First-principles data

[PBEsol] Mn substitutionals on Si sites at the (131) TB in C54 TiSi2, solute coverage 1.37 nm⁻², axes a < b < c: magnetic moment of the Mn solute = 2.69 μB
[LDA] substitutional Mn on the Al site at the Σ5(210)[001] symmetric tilt grain boundary of CsCl-type NiAl, solute coverage 5.45 atoms/nm²: magnetic moment of the Mn solute = 3.29 μB